At the PBE level, a two-dimensional crystal of AgBP₂S₆ shows an ionization energy of 5.75 eV.

At the PBE level, Ba2CaSn3O9 (P4/mmm) (on the lattice of Ba2CaTi3O9) shows a mean distance to the nearest neighbour of 2.146 Å and a mean distance from the Sn site to its 6 nearest neighbours of 1.993 Å.

At the SevenNet-0 (machine-learned potential) level, BaIn2SiGe (I4mm) (remark: without LO-TO splitting) shows a top optical phonon of 204 cm-1.

According to r²SCAN, a two-dimensional crystal of TaMoSeTe₃ (uniaxial strain of +2% in the sheet plane, transverse to the shortest primitive vector) has a theoretical band gap of 0.00 eV.

According to MACE-MPA-0 (machine-learned potential), NaCuInS₃ (Imm2) has a volume of 20.4 Å³/atom.

At the SCAN level, Bi₂CoAlO₆ (Pmm2) (remark: not the ground state) shows a net moment of 0.40 μB/atom.

At the TPSS level, ZrHfN₂ (P-6m2) shows a theoretical band gap of 0.00 eV.

At the SevenNet-l3i5 (machine-learned potential) level, cubic antiperovskite Ca₃SnO (+4.5% [001]/[110] shear strain) shows an energy relative to the unstrained cell of 5.141 meV/atom and a shear stress of 1.610 GPa.

At the RPBE level, CoNi2Si6 (P-3m1) (remark: doubtful: it includes the strain energy of another functional's geometry) shows an energy of formation of -0.32 eV/atom.

At the SevenNet-0 (machine-learned potential) level, SnSi₅C₆ (P3m1) shows an energy of formation of -0.01 eV/atom.

According to PBE, TiPtSi₂ (Pmn2₁) (+2% biaxial strain parallel to (001)) has a density of states within about 0.2 eV of the Fermi level of 0.391 states/eV per atom, an energy relative to the unstrained cell of 9.162 meV/atom and a mean in-plane stress, positive in tension of 4.646 GPa.

At the PBEsol level, Ge5C7 (Pmm2) shows a density of 5.650 g/cm³, a mean distance to the nearest neighbour of 1.846 Å, a lattice constant a of 2.968 Å, a lattice constant b of 3.149 Å, a lattice constant c of 14.06 Å and a mean distance from the C site to its 4 nearest neighbours of 1.854 Å.